Simulation summary

A Zn atom (bonded to 4 O; 3.59 Å from the defect) at an O vacancy (charge 0; the missing O was bonded to 2 In and 2 Zn; nearest metals In at 1.6 Å, In at 1.9 Å, Zn at 2.4 Å, Zn at 3.1 Å and Ga at 3.6 Å) in amorphous InGaZnO4 of low density (5.53 g/cm³) was studied in DFT (r2SCAN) (remark: such values missed their lab check; a learned potential made the glass), where its nuclear quadrupole coupling constant C_Q of ⁶⁷Zn equals 36.6 MHz and its quadrupolar asymmetry parameter ηQ equals 0.20.

Within r²SCAN with semicore states, a Zn atom (bonded to 4 O at 1.89 to 2.00 Å) in amorphous In-Ga-Zn-O (In:Ga:Zn = 5:1:6) (quenched structure 4, no defects) (remark: such values missed their lab check; a learned potential made the glass) is found to have a nuclear quadrupole coupling constant C_Q of ⁶⁷Zn of -13.4 MHz.

A Zn atom (bonded to 4 O; 2.70 Å from the defect) at an O vacancy (charge 0; the missing O was bonded to 2 Ga and 1 Zn; nearest metals Ga at 1.5 Å, Ga at 1.6 Å, Zn at 2.0 Å, Zn at 2.7 Å and Zn at 3.6 Å) in amorphous gallium-zinc oxide (1:2 Ga:Zn) was studied in LAK on r²SCAN geometries (remark: such values missed their lab check; a learned potential made the glass), where its nuclear quadrupole coupling constant C_Q of ⁶⁷Zn equals 21.8 MHz.

Within DFT (r2SCAN), a Zn atom (bonded to 4 O; 3.41 Å from the defect) at an O vacancy holding one H (charge +1; as H on metal; the missing O was bonded to 2 In and 1 Zn; nearest metals Zn at 1.9 Å, In at 1.9 Å, In at 2.1 Å, Zn at 3.4 Å and Zn at 3.5 Å) in amorphous indium-zinc oxide (1:1 In:Zn) (remark: such values missed their lab check; a learned potential made the glass) is found to have a nuclear quadrupole coupling constant C_Q of ⁶⁷Zn of 19.9 MHz and a quadrupolar asymmetry parameter ηQ of 0.78.

A Zn atom (bonded to 4 O; 3.60 Å from the defect) at an O vacancy holding two H (charge 0; as two H on metals; the missing O was bonded to 2 Ga and 1 Zn; nearest metals Ga at 1.7 Å, Zn at 2.0 Å, Ga at 2.0 Å, Ga at 3.1 Å and In at 3.4 Å) in amorphous In-Ga-Zn-O (In:Ga:Zn = 1:3:2) was studied in DFT (r2SCAN) (remark: such values missed their lab check; a learned potential made the glass), where its nuclear quadrupole coupling constant C_Q of ⁶⁷Zn equals 24.0 MHz and its quadrupolar asymmetry parameter ηQ equals 0.28.

A Zn atom (neighbours O at 1.98, 1.99 and 1.99 Å; H at 1.63 Å; nearest metal Zn at 2.86 Å; 1.63 Å from the defect) at interstitial H (charge -1; as H on metal; nearest metals Zn at 1.6 Å, Zn at 1.7 Å, Zn at 2.9 Å, In at 2.9 Å and Ga at 3.0 Å) in amorphous In-Ga-Zn-O (In:Ga:Zn = 5:1:3) was studied in LAK on r²SCAN geometries (remark: such values missed their lab check; a learned potential made the glass; usually not the lowest form at this charge), where its nuclear quadrupole coupling constant C_Q of ⁶⁷Zn equals -8.5 MHz and its quadrupolar asymmetry parameter ηQ equals 0.27.

Within DFT (r2SCAN), a Zn atom (bonded to 4 O at 1.91 to 2.12 Å) in amorphous indium-zinc oxide (1:5 In:Zn) (quenched structure 2, no defects) (remark: such values missed their lab check; a learned potential made the glass) is found to have a nuclear quadrupole coupling constant C_Q of ⁶⁷Zn of 26.1 MHz and a quadrupolar asymmetry parameter ηQ of 0.78.

Within LAK on r²SCAN geometries, a Zn atom (bonded to 4 O; 3.46 Å from the defect) at an O vacancy holding two H (charge 0; as two H on metals; the missing O was bonded to 1 In, 1 Ga and 1 Zn; nearest metals Ga at 2.2 Å, Zn at 2.2 Å, In at 2.3 Å, Zn at 3.3 Å and Zn at 3.5 Å) in amorphous In-Ga-Zn oxide (In:Ga:Zn = 1:3:6) (remark: such values missed their lab check; a learned potential made the glass) is found to have a nuclear quadrupole coupling constant C_Q of ⁶⁷Zn of -18.7 MHz.

Within LAK on r²SCAN geometries, a Zn atom (bonded to 4 O; 2.48 Å from the defect) at interstitial H (charge -1; as a hydroxyl; nearest metals Zn at 2.3 Å, Zn at 2.5 Å, In at 2.6 Å, In at 2.6 Å and In at 2.9 Å) in amorphous In-Ga-Zn-O (In:Ga:Zn = 3:1:2) (remark: such values missed their lab check; a learned potential made the glass; it may ionize in a larger cell; metals trap two of the electrons, and in HSE06 such forms are almost never as stable as charge +1) is found to have a nuclear quadrupole coupling constant C_Q of ⁶⁷Zn of -18.8 MHz.

A Zn atom (bonded to 4 O at 1.97 to 2.01 Å) in amorphous In-Ga-Zn-O (In:Ga:Zn = 2:1:1) (quenched structure 5, no defects) was studied in HSE06 on r²SCAN geometries (remark: such values missed their lab check; a learned potential made the glass), where its nuclear quadrupole coupling constant C_Q of ⁶⁷Zn equals -10.1 MHz.

A Zn atom (neighbours O at 1.98, 2.00 and 2.12 Å; H at 1.62 Å; nearest metal In at 3.02 Å; 1.62 Å from the defect) at an O vacancy holding one H (charge +1; as H on metal; the missing O was bonded to 3 In and 1 Zn; nearest metals In at 1.9 Å, Zn at 2.0 Å, In at 2.5 Å, In at 3.1 Å and Zn at 3.5 Å) in amorphous In-Ga-Zn-O (In:Ga:Zn = 4:2:3) was studied in HSE06 on r²SCAN geometries (remark: such values missed their lab check; a learned potential made the glass), where its nuclear quadrupole coupling constant C_Q of ⁶⁷Zn equals 27.3 MHz and its quadrupolar asymmetry parameter ηQ equals 0.74.

A Zn atom (bonded to 4 O; 3.48 Å from the defect) at interstitial H (charge -1; as H on metal; nearest metals Ga at 1.7 Å, In at 1.9 Å, Zn at 2.7 Å, In at 3.1 Å and Zn at 3.2 Å) in amorphous In-Ga-Zn-O (In:Ga:Zn = 1:1:2) was studied in LAK on r²SCAN geometries (remark: such values missed their lab check; a learned potential made the glass; usually not the lowest form at this charge), where its nuclear quadrupole coupling constant C_Q of ⁶⁷Zn equals -20.9 MHz.